Simulation summary

compound	symmetry	case	functional	largest lasting moment of a d shell in the paramagnet [μB]	largest instantaneous moment of a d shell [μB]
tetragonal BaTiN2	P4/nmm, no. 129	fixed BaHfN2 cell	PBEsol+DMFT	0.000	1.381